Q: What does r²SCAN+rVV10 give for tricarbonyl(cycloheptatriene)molybdenum adsorbed on a full inhibitor layer of bis(dimethylamino)dimethylsilane (bound by SiMe2(NMe2)2 → SiC6H17N2* + ½ H2; 2.0 per nm²), less one molecule per cell, on Mo(110) (clean surface) (1.54 nm² surface unit cell) (remark: the adsorbed molecule has taken so much charge that it has all but reacted)?
A: The d_min(Mo_mol–Mo_surf) is 2.81 angstrom.